Computed values

TeSeO6 (space group R-3), +2.4% uniaxial strain along [0001] by DFT (PBEsol) (remark: doubtful) => average electronic part of the relative permittivity 6.604, zero-frequency electronic refractive index (directional average) 2.570
Ag5BiF8 (space group C2/m) by r2SCAN meta-GGA (remark: without LO-TO splitting) => highest Γ-point phonon frequency 405 1/cm
ScWV4 (space group F-43m) by rMS-RPBEl (remark: doubtful: the average over energy may be far from the value at the Fermi level itself, and can even change the other way) => DOS within ~0.2 eV of EF 1.933 states/eV per atom
P4SeS (space group P-1) by vdW-DF3-opt2 => V/N 20.3 Å³/atom
Zn2SnSe4 (space group I-4), at 1.5 GPa by r2SCAN meta-GGA => calculated band-gap energy 1.31 eV
Cu2Si (space group Immm) by DFT (PBEsol) => V/N 11.9 Å³/atom
Ti6PdCd (space group Pm-3) by DFT (PBEsol) => V/N 16.3 Å³/atom
ScZrSnC (space group P-6m2) by PET-OMAD-S (machine-learned potential) => formation enthalpy -0.82 eV per atom
Mg2PdGa3 (space group Pmm2) by HSE06 hybrid DFT => V/N 17.6 Å³/atom
LiHgBiF6 (space group P3), +1% uniaxial strain along [0001], other dimensions held by DFT (PBEsol) => lowest zone-center optical phonon frequency (negative if imaginary) 51.90 1/cm, average electronic part of the relative permittivity 3.472, zero-frequency electronic refractive index (directional average) 1.863, double refraction (ne − no) 0.043
ScPdCuGe2 (space group I-4m2), -3.6% biaxial strain in the (001) plane by HISS => V/N 15.7 Å³/atom
La4CdNiO4 (space group Cmmm) by HSE06 hybrid DFT => formation enthalpy -2.32 eV per atom